Pd2NiGa (space group P4/mmm)
functional: PET-OMat-S (machine-learned potential)
remark: without LO-TO splitting
highest phonon wavenumber at q = 0 (without LO–TO splitting): 225 cm⁻¹

Cu2Pd3 (space group R-3m, rhombohedral)
functional: SevenNet-l3i5 (machine-learned potential)
remark: without LO-TO splitting
highest phonon wavenumber at q = 0 (without LO–TO splitting): 221 cm⁻¹

MoW4Nb2Ta (space group R-3m, rhombohedral)
functional: GGA-PBEsol
remark: without LO-TO splitting
highest phonon wavenumber at q = 0 (without LO–TO splitting): 249 cm⁻¹

PbZnCu2S4 (space group Ama2, orthorhombic)
functional: PET-MAD-S 1.6 (machine-learned potential)
remark: without LO-TO splitting
highest phonon wavenumber at q = 0 (without LO–TO splitting): 312 cm⁻¹

Ni5MoSi6 (space group P4mm, tetragonal)
functional: PET-OMat-S (machine-learned potential)
remark: without LO-TO splitting
highest phonon wavenumber at q = 0 (without LO–TO splitting): 413 cm⁻¹

CuIr (space group Pm-3m, cubic)
functional: PET-OMat-S (machine-learned potential)
remark: without LO-TO splitting
highest phonon wavenumber at q = 0 (without LO–TO splitting): 231 cm⁻¹

RuZrTa6 (space group I4/mmm, tetragonal)
functional: PET-MAD-S 1.6 (machine-learned potential)
remark: without LO-TO splitting
highest phonon wavenumber at q = 0 (without LO–TO splitting): 198 cm⁻¹

Au4Ge (space group I4/m, tetragonal)
functional: PET-OMAD-S (machine-learned potential)
remark: without LO-TO splitting
highest phonon wavenumber at q = 0 (without LO–TO splitting): 128 cm⁻¹

Al15La3Ge5O37 (space group Cc, monoclinic)
functional: GGA-PBEsol
remark: doubtful: the cell isn't fully relaxed; without LO-TO splitting
highest phonon wavenumber at q = 0 (without LO–TO splitting): 915 cm⁻¹

Ni3PdTe8 (space group C2/m)
functional: MACE-MPA-0 (machine-learned potential)
remark: without LO-TO splitting
highest phonon wavenumber at q = 0 (without LO–TO splitting): 190 cm⁻¹

cadmium metaborate (space group Cccm, orthorhombic)
functional: GGA-PBEsol
remark: without LO-TO splitting
highest phonon wavenumber at q = 0 (without LO–TO splitting): 1221 cm⁻¹

PbSn4As2 (space group P1, triclinic)
functional: PET-OMat-S (machine-learned potential)
remark: without LO-TO splitting
highest phonon wavenumber at q = 0 (without LO–TO splitting): 202 cm⁻¹

W4V9 (space group R-3m, rhombohedral)
functional: PET-OMat-S (machine-learned potential)
remark: without LO-TO splitting
highest phonon wavenumber at q = 0 (without LO–TO splitting): 414 cm⁻¹

Au4Ag2In3 (space group C2/m)
functional: GGA-PBEsol
remark: without LO-TO splitting
highest phonon wavenumber at q = 0 (without LO–TO splitting): 168 cm⁻¹

CuRh2Hf (space group P4/mmm, tetragonal)
functional: PET-MAD-S 1.6 (machine-learned potential)
remark: without LO-TO splitting
highest phonon wavenumber at q = 0 (without LO–TO splitting): 221 cm⁻¹

Ag2Sn5 (space group C2/m)
functional: GGA-PBEsol
remark: without LO-TO splitting
highest phonon wavenumber at q = 0 (without LO–TO splitting): 145 cm⁻¹